Calculated properties

DFT-HSE06 gives Nb interstitial inside the layer of free-standing monolayer 2H-MoS$_2$ (remark: the same atoms are lower as another defect; such sites, shapes and spins missed their lab check) a shortest Nb–Mo bond length, charge state 0 of 2.22 Å, a Bader net charge on niobium in charge state 0 of 1.33 e, a total magnetic moment (spin only) in charge state -1 of 0.0 μ_B, a shortest Nb–Mo bond length, charge state -1 of 2.23 Å and a Bader net charge on niobium in charge state -1 of 1.35 e.